PBEsol predicts that Nb2CuRh (space group C2/m) has an average DOS within approximately ±0.4 eV of the Fermi level of 0.766 states/eV per atom, a highest phonon frequency at q = 0 for the cell used in the calculation of 272.7 cm-1 and a mixing energy relative to NbRh and NbCu in the P2/m structure of -25.68 meV per atom.
PBEsol gives PdCu (space group R-3m, no. 166) an average DOS within approximately ±0.4 eV of the Fermi level of 1.111 states/eV per atom.
LDA gives BaTiP2 (space group C2/m, no. 12) an average DOS within approximately ±0.4 eV of the Fermi level of 0.371 states/eV per atom.
PBEsol gives Mg2LaYPd2Si4 (space group C222) an average DOS within approximately ±0.4 eV of the Fermi level of 0.251 states/eV per atom, a G_H of 64.30 GPa, a Hill-averaged Young's modulus of 160.3 GPa, a highest phonon frequency at q = 0 for the cell used in the calculation of 456.9 cm-1, a mixing energy relative to MgLaPdSi2 and MgYPdSi2 in the I-4m2 structure of 8.099 meV per atom and a VRH Poisson's ratio of 0.247.
LDA predicts that Pt3Se4Te2 (space group C2/m) has an average DOS within approximately ±0.4 eV of the Fermi level of 0.333 states/eV per atom.
optB88-vdW gives Al3N2P (space group P3m1, no. 156) (under +1.5% shear between [0001] and [11-20]) an average DOS within approximately ±0.4 eV of the Fermi level of 0.047 states/eV per atom.
PBEsol predicts that yttrium dialuminide (space group P63/mmc, no. 194) (remark: doubtful: the average over energy may be far from the value at the Fermi level itself, and can even change the other way) has an average DOS within approximately ±0.4 eV of the Fermi level of 0.575 states/eV per atom.
r2SCAN+SOC predicts that aluminum monoselenide (space group Fm-3m, no. 225) has an average DOS within approximately ±0.4 eV of the Fermi level of 0.396 states/eV per atom.
PBEsol gives RbTaF3 (space group Pm-3m, no. 221) (remark: doubtful: a missing or small moment may come from starting with too little spin, or none) an average DOS within approximately ±0.4 eV of the Fermi level of 0.918 states/eV per atom.
HSE06 predicts that La2ScInN (space group P4/mmm, no. 123) has an average DOS within approximately ±0.4 eV of the Fermi level of 0.621 states/eV per atom and a highest phonon frequency at q = 0 for the cell used in the calculation of 418.8 cm-1.
HSE03 predicts that ZrAu2Al (space group Immm) has an average DOS within approximately ±0.4 eV of the Fermi level of 0.279 states/eV per atom.
r2SCAN+SOC predicts that BaAuSn2Ge (space group I4mm, no. 107) has an average DOS within approximately ±0.4 eV of the Fermi level of 0.251 states/eV per atom.
LDA gives cubic ruthenium ditelluride an average DOS within approximately ±0.4 eV of the Fermi level of 0.612 states/eV per atom, a G_H of 82.60 GPa, a Hill-averaged Young's modulus of 206.8 GPa, an elastic constant C11 of 287.0 GPa, an elastic constant C12 of 65.00 GPa and an elastic constant C44 of 67.68 GPa.
r2SCAN predicts that HfIn3 (space group Fmmm) has an average DOS within approximately ±0.4 eV of the Fermi level of 0.332 states/eV per atom and a highest phonon frequency at q = 0 for the cell used in the calculation of 168.5 cm-1.
AM05 predicts that La3YAl8 (space group P3m1, no. 156) has an average DOS within approximately ±0.4 eV of the Fermi level of 0.613 states/eV per atom.
SG4 gives TiAlMoNi (space group Cmm2, no. 35) an average DOS within approximately ±0.4 eV of the Fermi level of 0.866 states/eV per atom.